We ran HSE03 on a (11-20) surface slab of Hf2ZnN (≈10-Å-thick layer with the outermost Zn substituted by Mn, indices in the ordered crystal's lattice basis) (remark: doubtful: this k-mesh is coarse for a metal) and found that its work function is 3.16 eV.